formula  symmetry  case  method  remark  result
amorphous Ga-Zn oxide (Ga:Zn = 1:2)  -  Zn atom (bonded to 4 O; 3.56 Å from the defect) at an O vacancy holding two H (charge +2; as one H on metal and a hydroxyl; the missing O was bonded to 1 Ga and 3 Zn; nearest metals Zn at 1.7 Å, Zn at 2.0 Å, Zn at 2.9 Å, Ga at 3.0 Å and Zn at 3.1 Å)  HSE06 on r2SCAN geometries  such values missed their lab check; a learned potential made the glass; includes a lasting rearrangement of the glass; the sign means little, as η is near 1  ⁶⁷Zn NQCC (C_Q) 18.4 MHz
one C atom on free-standing monolayer 1H-MoS2 with one S vacancy in the upper face  -  -  r2SCAN+rVV10  r2SCAN+rVV10 missed the one such barrier measured; bonds of the sheet break open; new bonds form within the sheet  E_TS for permeation (relative to the free atom) -2.37 eV
Langmuir–Hinshelwood reaction between Al(N(CH3)2)3* and CoCl2* yielding Al(N(CH3)2)3Cl* and CoCl* on the Al/Co-terminated CoAl(110) slab  -  -  optB88-vdW//rev-vdW-DF2  the same calculation in rev-vdW-DF2 missed its lab check; the program warned about an electronic state; the barrier may be far too high, as the path may not begin at the reactant's lowest pose  barrier height from the separately adsorbed reactants 0.84 eV
cubic Sc2O3  Ia-3  interstitial Zn, in the lowest form on its migration path  HSE  not checked against measurements  ΔV_rel (q = +2, E_F = E_V) 7.0 Å^3; defect relaxation volume in charge state +2 at E_F = E_CBM 9.6 Å^3
interstitial H in amorphous In-Ga-Zn oxide (In:Ga:Zn = 4:1:1)  -  174-atom sample no. 3, Fermi level at the conduction band minimum, against ½H2  r²SCAN  a learned potential made the glass; the activation energy is too high, to judge by measurements  ΔE_f(min) + ΔE_m(long-range) for charge state +1 -0.19 eV
Sn-substituted HfO2 with the tetragonal P42/nmc structure and an Sn cation fraction of 6.25%  -  Hf30Sn2O64 SQS supercell, one configuration, matched to the polar phase's (001) plane at -2% biaxial strain, own lowest-energy orientation  r²SCAN  the same calculation in r2SCAN+rVV10 missed its lab check; the tetragonal cell is distorted, and is tetragonal only on average  energy above the polar Pca2_1 film 58.9 meV per formula unit
bare Cu(100)  -  ordered monolayer of the phosphonic acid C6H6F9O3P (R-PO(OH)2 → RPO3H* + ½ H2, R = 1H,1H,2H,2H-perfluorohexyl), 2.63 molecules per nm², 1 per cell  optB88-vdW on rev-vdW-DF2 geometries  this kind of calculation missed its lab check; such changes were mostly too negative; noisy by about 0.05 eV  overlayer-induced change in work function ΔW -0.64 eV
gaseous ZrHF3  -  name: trifluorohydridozirconium  binary-encounter-Bethe (BEB) theory on G0W0 levels//ωB97X-D3(BJ)  not checked against measurements  total electron-impact ionization cross section at 100 eV 7.84 Å²; total electron-impact ionization cross section at 200 eV 7.00 Å²; total electron-impact ionization cross section at 500 eV 4.54 Å²; total electron-impact ionization cross section at 1000 eV 2.87 Å²
Y on Hf's site in a stack of amorphous HfO2 between TiN(001) electrodes  -  2.4 Å from the electrode's outer plane at interface 1, at a site bonded to 1 N + 5 O, 8.6×10¹³ per cm²  r²SCAN  one site in one model; not checked against measurements  E_f(E_F = E_F,electrode) relative to hcp Y and hcp Hf -0.75 eV
HfO2  Pca21  Sc on Hf's site, net spin 1 μB at charge 0 and 0 μB at charge -1  DD-r2SCAN  the same atoms are lower as another defect; such values missed their lab check  effective mode energy in charge state 0, one-dimensional 0/-1 configuration coordinate 29 meV; Franck–Condon shift d_FC in charge state -1, from the geometry of charge state 0 1.36 eV; Huang–Rhys factor on the q = -1 potential energy surface, starting from the q = 0 structure 37; effective mode energy in charge state -1, one-dimensional 0/-1 configuration coordinate 32 meV; spectral width of the emission at T = 0 K (e⁻ capture, initial q = 0) 0.55 eV
bare Mo(110)  -  C atom (bonded to 3 H and N; one of 4 alike) of intact adsorbed SiH2(NMe2)2, coverage 0.89 per nm²  PBEsol ΔSCF on r2SCAN+rVV10 geometries  not checked against measurements  core-level C 1s binding-energy shift (relative to C bonded to 3 H and N in gaseous SiH2(NMe2)2, after adding the adsorbate-free surface's work function) -0.77 eV
lead zirconate titanate 50/50  R3m  Mn-for-Ti substitution (MnTi)  r2SCAN with HSE06 band edges  a charge may not be stable; less sure for a partly filled d or f shell; a lower state may be missing; the host's gap is unsure; this method missed its lab check  transition level (0/+3) above E_v 0.03 eV; transition level (0/+3) below E_c 3.85 eV
MgZnO2 (Pmc21) with Al on 3.12% of the Mg sites (6.6×10²⁰ cm⁻³)  -  ordered alloy, periodic array of neutral dopants, at the undoped r2SCAN lattice, no spin-orbit coupling  LAK on r2SCAN geometries  not checked against measurements  dopant scattering strength for electrons 0.78 eV from the band edge at scattering vector 0.56 Å⁻¹, as rms matrix element times cell volume 57 eV Å³
vitreous Hf2Si2O5N2  -  reaction Hf-O + HCl → Hf-Cl + H-O of one molecule with one Hf-O bond, site selected for a low-lying product state, Hf–O distance 1.96 Å, first shell of 6 O for the attacked Hf and 2 Hf for the leaving O, Hf–O–Hf = 147°  PBE0-D3(BJ) on r2SCAN+rVV10 geometries  the same calculation in r2SCAN+rVV10 missed its lab check on reaction energies; a learned potential made the glass; other bonds change too; the search is unsure in glasses with a metal; the molecule splits at another bond first; the attacked bond doesn't fully break  reaction energy ΔE referenced to the isolated molecule and the bare glass, negative if favorable -1.89 eV
amorphous Al2O3 on amorphous SiO2  -  O atom (bonded to 1 Si at 1.70 Å and 2 Al at 1.85 to 1.94 Å; 4.7 Å from the defect's centre; 0.8 Å into the amorphous Al2O3 from the interface) at an O vacancy (charge +2; 2.6 Å into the amorphous Al2O3 from the interface) in a stack  PBEsol ΔSCF on HSE06 geometries  atoms' shifts narrowly missed their lab check; one small model of the interface  ΔE_B(O 1s) relative to the same atom in the defect-free system 2.68 eV; ΔE_B^initial(O 1s) vs. the same atom without the defect 2.78 eV; O 1s chemical shift due to final-state effects, relative to the same atom in the defect-free system -0.10 eV
additional aluminum atom in the amorphous Ta36Si14N50 matrix  -  initially placed in the largest voids and relaxed, averaged over sites  PBEsol on r2SCAN geometries  the same calculation in r2SCAN missed its lab check; a learned potential made the glass; the glass settled further at some sites; an estimate, as the glass settled further at some sites; single hops understate the barrier to diffusion  solution energy at the transition state of the lowest-barrier hop (bulk Al reference) 0.78 eV